Calculations on an O atom (bonded to 2 Ga and 1 Zn at 1.83 to 2.05 Å) in amorphous oxide of Ga and Zn in the atomic ratio 2:1 (pristine structure from quench run 2) with r2SCAN (remark: such values missed their lab check; a learned potential made the glass) yield a ¹⁷O QCC (C_Q) of 4.82 MHz and an EFG tensor asymmetry of 0.45.

With r2SCAN with semicore states, we obtain for an O atom (bonded to 1 In, 2 Ga and 1 Zn at 1.92 to 2.15 Å) in amorphous InGaZnO4 (cooled at 270 K/ps) (defect-free, quenched sample 4) (remark: such values missed their lab check; a learned potential made the glass) a ¹⁷O QCC (C_Q) of -1.32 MHz.

Calculations on an O atom (bonded to 3 In and 1 Zn at 1.96 to 2.32 Å) in amorphous In-Ga-Zn oxide (In:Ga:Zn = 3:1:1) (defect-free, quenched sample 3) with HSE06 on r2SCAN geometries (remark: such values missed their lab check; a learned potential made the glass) yield a ¹⁷O QCC (C_Q) of -2.14 MHz.

With r2SCAN, we obtain for an O atom (bonded to 1 In and 3 Zn; 3.16 Å from the defect) at an O vacancy (charge +2; the missing O was bonded to 3 In and 1 Zn; nearest metals Zn at 2.1 Å, In at 2.2 Å, In at 2.5 Å, In at 2.7 Å and Zn at 3.4 Å) in amorphous oxide of In and Zn in the atomic ratio 1:1 (remark: such values missed their lab check; a learned potential made the glass; the sign means little, as η is near 1) a ¹⁷O QCC (C_Q) of 4.03 MHz and an EFG tensor asymmetry of 0.98.

With HSE06 on r2SCAN geometries, we obtain for an O atom (bonded to 3 In and 1 Ga at 1.86 to 2.37 Å) in In-Ga-Zn oxide (amorphous, 2:1:1 metal atomic ratio) (pristine structure from quench run 4) (remark: such values missed their lab check; a learned potential made the glass; the sign means little, as η is near 1) a ¹⁷O QCC (C_Q) of 1.77 MHz.

With r2SCAN, we obtain for an O atom (neighbours Ga at 1.88 Å (which has 4 O), Ga at 1.98 Å (4 O), Ga at 2.05 Å (5 O), Zn at 2.15 Å (4 O); 3.74 Å from the defect) at an O vacancy holding one H (charge -1; as H on metal; the missing O was bonded to 3 Ga; nearest metals Ga at 1.3 Å, Ga at 2.0 Å, Ga at 2.4 Å, Ga at 3.0 Å and Ga at 3.5 Å) in amorphous oxide of Ga and Zn in the atomic ratio 5:1 (remark: such values missed their lab check; a learned potential made the glass; metals trap two of the electrons, and in HSE06 such forms are almost never as stable as charge +1) a ¹⁷O QCC (C_Q) of 2.12 MHz and an EFG tensor asymmetry of 0.66.

Calculations on an O atom (bonded to 4 In at 2.07 to 2.28 Å) in amorphous In2O3 (a-In2O3) (pristine structure from quench run 4) with HSE06 on r2SCAN geometries (remark: such values missed their lab check; a learned potential made the glass) yield a ¹⁷O QCC (C_Q) of 3.57 MHz.

Calculations on an O atom (bonded to 3 Ga; 3.17 Å from the defect) at an O vacancy holding one H (charge +1; as H on metal; the missing O was bonded to 3 Ga; nearest metals Ga at 1.7 Å, Ga at 2.5 Å, Ga at 2.6 Å, Ga at 3.6 Å and Ga at 3.6 Å) in amorphous Ga2O3 (a-Ga2O3) with LAK on r2SCAN geometries (remark: such values missed their lab check; a learned potential made the glass; includes a lasting rearrangement of the glass) yield a ¹⁷O QCC (C_Q) of -5.57 MHz.